According to PBEsol ΔSCF on r²SCAN+rVV10 geometries, an F atom (bonded to C; one of 6 alike) of intact adsorbed hexafluoroacetylacetone (enol) on aminated monoclinic HfO₂(001) (bridging NH₂: 3.8 nm⁻², bridging OH: 3.8 nm⁻²) (θ = 0.95 nm⁻²) (remark: not checked against measurements; the surface is metastable, as it has a lower form; at best metastable, as a reacted form is lower; a bond of the surface opens) has a core-level F 1s binding-energy shift (relative to F bonded to C in gaseous Hhfac, a mean over 6 such atoms) of -1.88 eV.
At the LAK on r²SCAN geometries level, α-Ga2O3 (R-3c) with Ta on 6.25% of the Ga sites (2.6×10²¹ cm⁻³) (periodic array of neutral dopants, at the undoped r2SCAN lattice, no spin-orbit coupling) (remark: not checked against measurements; one dopant per cell can't show mixed charge states; dopant states pin the Fermi level, so the carrier count is an estimate) shows a number of free electrons per dopant of 0.20.
According to HSE06 on r²SCAN geometries, interstitial Co in amorphous La₂Hf₂O₇ (averaged over the lowest-energy site in each cell) (remark: not checked against measurements; a learned potential made the glass) has a transition level above valence band (+3/+2) of 1.41 eV, a transition level above valence band (+2/+1) of 3.51 eV and a transition level above valence band (+1/0) of 4.10 eV.
According to r²SCAN molecular dynamics, the recoil ejection of AlF from the surface of initially clean Al(111) with 7.3 F atoms added per nm² (recoil: 9.413 eV to whole AlF, direction: outward normal, Al-F bonds to surface: 3, depth of group's Al below highest atom: 1.58 Å, cell: 0.83 nm², temperature: 0 K, one trajectory) has a largest displacement in the slab (as the AlF comes clear) of 1.43 Å.
At the HSE level, the As_{Si}–Cl_{C} complex in 4H-carborundum (4H polytype, charge -1, spin 1/2, on the hexagonal site of C and the hexagonal site of Si, about C1 symmetry, nucleus: Cl with 2 Si at 2.12 to 2.40 Å, part of the defect, 2.4 Å from the atom with the most spin) (remark: the isotropic part lacks core polarization; in a test radical the isotropic part was over 25% off the all-electron value) shows a principal ³⁵Cl hyperfine value (smallest in size) of 15.7 MHz, a principal ³⁵Cl hyperfine value (middle in size) of 16.2 MHz and a principal ³⁵Cl hyperfine value (largest in size) of 24.9 MHz.
According to r²SCAN, Sb-doped ZnSe (F-43m, 6.9×10²⁰ cm⁻³, 3.12% of Se sites substituted) (neutral dopant in a -43m configuration, repeated periodically, cell clamped at the dopant-free r2SCAN lattice, SO coupling ignored) (remark: not checked against measurements; another form is close in energy, and other methods may prefer it; its carriers are neither clearly free nor bound; the valence band edge is ill-defined) has a computed mean energy of the minority-spin impurity band in the gap (above the valence band edge) of 0.29 eV, a computed bottom of the minority-spin impurity band in the gap (above the valence band edge) of 0.09 eV, a computed top of the minority-spin impurity band in the gap (above the valence band edge) of 0.46 eV, a filling of the minority-spin impurity band in the gap of 67 %, a share on Sb of the minority-spin impurity band in the gap of 37 % and a share on Sb's neighbors of the minority-spin impurity band in the gap of 17 %.
According to G0W0@ωB97X-D3(BJ)//ωB97X-D3(BJ), gaseous ZnEt2(py) (name: diethyl(pyridine)zinc) (remark: not checked against measurements) has a binding energy of occupied level 2 (counted from the highest, with levels of like energy grouped) of 9.0 eV, a binding energy of occupied level 3 (counted from the highest, with levels of like energy grouped) of 10.2 eV, a binding energy of occupied level 4 (counted from the highest, with levels of like energy grouped) of 11.3 eV, a binding energy of occupied level 5 (counted from the highest, with levels of like energy grouped) of 11.6 eV, a binding energy of occupied level 6 (counted from the highest, with levels of like energy grouped) of 11.6 eV and a binding energy of occupied level 7 (counted from the highest, with levels of like energy grouped) of 11.9 eV.
According to r²SCAN ΔSCF on r²SCAN+rVV10 geometries, an N atom (in C8H24N4Ta; bonded to 2 C and Ta; accepting an H bond from O; one of 4 alike) of the adsorbed product of the step O-H* + Ta(NMe2)5 → O-Ta(NMe2)4* + HNMe2 on hydroxylated hexagonal La2O3(0001), with 10.0 OH per nm² (coverage 0.83 per nm²) (remark: its lab check passed, but had no case like this; one of several forms of this termination; the surface is metastable, as it has a lower form; the product may have lower forms; a little less sure, as it converged slowly) has a core-level N 1s binding energy (from the vacuum level of the adsorbate-free surface, calibrated to one measured line) of 401.25 eV.
At the r²SCAN level, an In atom (bonded to 5 O; 3.13 Å from the defect) at interstitial H (charge +1; as a hydroxyl; nearest metals In at 2.5 Å, In at 2.5 Å, In at 2.6 Å, In at 3.1 Å and Ga at 3.3 Å) in In-Ga-Zn oxide (amorphous, 3:2:1 metal atomic ratio) (remark: such values missed their lab check, which had only other elements; a learned potential made the glass) shows a quadrupole coupling C_Q of ¹¹⁵In of -129 MHz and a field-gradient asymmetry η of 0.89.
According to PBEsol on r²SCAN geometries, Nb_{Ni} in Ni₂Al₃ (P3̄m1, #164) (chemical potentials bounded by the elemental phases or spontaneous vacancy formation, competing compounds not considered) (remark: not checked against measurements; may not be converged with the cell's size) has a solution energy (Ni-rich, Nb from bulk Nb) of 3.84 eV and a solution energy (Al-rich, Nb from bulk Nb) of 2.29 eV.
According to GGA-PBEsol, niobium disilicide (P6₂22, #180) (C40 crystal, shear plane (0001), shear direction [1̄21̄0], cell otherwise free to relax) (remark: the same calculation in r2SCAN missed its lab check) has an ideal shear strength (first peak of the true stress) of 22.0 GPa.
At the PBEsol on HSE06 geometries level, Cr_{B} in c-boron nitride (charge -1, spin 2, about Cs symmetry, nucleus: B with 4 N at 1.50 to 1.58 Å, 2.61 Å from the atom with the most spin) shows an isotropic ¹¹B hyperfine coupling a of 4.01 MHz, an axial ¹¹B hyperfine coupling b (A∥ = a + 2b) of 1.08 MHz, a quadrupole coupling eQVzz/h of ¹¹B of -0.42 MHz and a net spin on the atom (in its Voronoi cell) of 0.033 electrons.
At the transition-state theory with Eckart tunneling on r²SCAN-D4//ωB97X-D3(BJ) level, the gas-phase insertion TaH3Cp2 + GeH2 → TaH2(GeH3)Cp2 (remark: the same calculation in ωB97M-V missed its lab check on rates; in ωB97M-V at 300 °C it's limited by collisions, so only an upper bound; overstated, as the saddle lies below the reactants; may be far slower at low pressure) shows a log10 of the rate constant in cm³ molecule⁻¹ s⁻¹ (100 °C, high-pressure limit) of -9.5, a log10 of the rate constant in cm³ molecule⁻¹ s⁻¹ (200 °C, high-pressure limit) of -9.5, a log10 of the rate constant in cm³ molecule⁻¹ s⁻¹ (300 °C, high-pressure limit) of -9.5 and a log10 of the rate constant in cm³ molecule⁻¹ s⁻¹ (400 °C, high-pressure limit) of -9.4.
At the optB88-vdW//rev-vdW-DF2 level, the elementary reaction Hhfac* → hfac* + H* at the (100) face of iridium (Hhfac: hexafluoroacetylacetone (enol), hfac: hexafluoroacetylacetonate) (remark: the same calculation in rev-vdW-DF2 missed its lab check) shows an activation barrier from the adsorbed reactant of 0.87 eV and an energy of the transition state relative to the gas-phase reactant of -1.55 eV.
At the RPBE on rescaled r²SCAN geometries level, Os₂Al₃ (I4/mmm, #139) shows a bulk density of states at the Fermi level of 0.349 states/(eV atom).
At the HSE06 ΔSCF level, an O atom (bonded to 1 N at 1.22 Å and 1 In at 2.39 Å with an angle of 114°; bonded to the added N; 1.6 Å into the amorphous In2O3 from the interface) at an O vacancy with 2 N in place of 2 O beside it (charge +6; 0.7 Å into the amorphous In2O3 from the interface) in a stack of a-HfO₂-coated a-In₂O₃ (remark: atoms' shifts narrowly missed their lab check; one small model of the interface; includes a wider rearrangement of the stack; an unsure alignment; atoms move off their sites; the defect has rebonded away from its first site) shows a core-level O 1s binding-energy shift (relative to the mean line inside the amorphous In2O3 without the defect) of 3.69 eV.
According to r²SCAN, Os migration by the vacancy mechanism in NiSi (Pnma) (on Ni's site, paired with a vacancy of Ni, axes b < a < c, rich limits set by the pure elements or spontaneous vacancies, ignoring other compounds) (remark: this method missed its lab check; diffusion in real samples may be far faster) has an activation energy of diffusion with equilibrium vacancies (Ni-rich) of 5.09 eV and an activation energy of diffusion with equilibrium vacancies (Si-rich) of 4.14 eV.
According to r²SCAN ΔSCF on r²SCAN+rVV10 geometries, a surface Ge atom (bonded to H and 3 Ge; 0.4 Å below the adsorbate-free surface's top heavy atom) beside the adsorbed product of the step H2S → SH* + H* (H2S dissociates at a bond to H) on p(2×2) asymmetric-dimer reconstruction of clean Ge(100) (θ = 0.78 nm⁻²) (remark: its lab check passed, but had no case like this; a 3p hole stands in for the 3d one; the product may have lower forms) has a core-level Ge 3d5/2 binding energy (from the vacuum level of the adsorbate-free surface, calibrated to one measured line) of 33.96 eV, a core-level Ge 3d5/2 binding-energy shift (relative to the substrate's own line) of 0.16 eV, an initial-state part of the Ge 3d5/2 shift (relative to the substrate's own line) of 0.00 eV and a final-state (screening) part of the Ge 3d5/2 shift (relative to the substrate's own line) of 0.16 eV.
According to transition-state theory on HSE06-D3(BJ)//r²SCAN+rVV10, the reaction SiH2Cl2(g) → SiHCl2* + H* (dissociative adsorption) at neighbouring atoms of two dimers in one row (bare Si and bare Si) on clean Si(001)-2×1 (2.36 nm² cell) (remark: r2SCAN+rVV10 missed its lab check on barriers; the path was followed in a higher electronic state) has a log10 of the rate constant of crossing the barrier in s⁻¹ (from the adsorbed state, 400 °C) of 8.6 and a log10 of the rate constant of crossing the barrier in s⁻¹ (from the adsorbed state, 600 °C) of 9.4.
According to r²SCAN with HSE06 band edges, Feᵢ in B-niobia (optimal growth conditions for doping, Fe at 0 eV on a chemical-potential scale where the pure element is 0) (remark: a lower state may be missing; not checked against measurements) has a formation energy with Fermi level at valence band top (charge +4) of -10.08 eV, a formation energy with Fermi level at valence band top (charge +3) of -8.79 eV, a formation energy with Fermi level at valence band top (charge +2) of -6.13 eV, a formation energy with Fermi level at valence band top (charge +1) of -2.72 eV, a formation energy with Fermi level at valence band top (charge 0) of 1.00 eV and a formation energy with Fermi level in mid gap of -2.69 eV.
At the PW6B95-D3(BJ)//ωB97X-D3(BJ) level, the gas-phase protolysis WBr3F2 + HF → WBr2F3 + HBr (remark: the same calculation in ωB97M-V missed its lab check on activation energies; the saddle lies below the separated products; strong spin-orbit coupling is left out) shows an activation enthalpy at 298 K (from separated reactants, doublet path) of -13.6 kJ/mol.
At the r²SCAN level, an ordered alloy with Mn on 1 of 16 Mo sites in Mo (Im-3m) (neutral Mo15Mn cell of symmetry Pm-3m, in tension along [100], other stresses relaxed) shows a magnetic moment (per 16-atom cell, at 0% tensile strain) of 2.49 μB, a magnetic moment (per 16-atom cell, at 1% tensile strain) of 2.5 μB, a magnetic moment (per 16-atom cell, at 2.5% tensile strain) of 2.54 μB, a magnetic moment (per 16-atom cell, at 5% tensile strain) of 2.63 μB, a magnetic moment (per 16-atom cell, at 7.5% tensile strain) of 2.78 μB and a magnetic moment (per 16-atom cell, at 10% tensile strain) of 2.92 μB.
According to r²SCAN ΔSCF on r²SCAN+rVV10 geometries, an N atom (in a molecule with no bond to the surface; bonded to B and 2 C; accepting an H bond from O; one of 3 alike) of intact adsorbed B(NMe2)3 on (101)-oriented α-cristobalite SiO₂ with a single-silanol surface concentration of 4.9 × 10¹⁴ cm⁻² (θ = 0.61 nm⁻²) (remark: its lab check passed, but had no case like this) has a core-level N 1s binding energy (from the vacuum level of the adsorbate-free surface, calibrated to one measured line) of 404.50 eV.
At the r²SCAN level, beryllium diffusion via vacancies in TiAlN₂ (I4₁/amd, #141) (atomically ordered alloy, impurity substituting for nitrogen and paired with a vacant nitrogen site) (remark: this method missed its lab check) shows an activation energy of diffusion at a fixed vacancy concentration of 1.79 eV.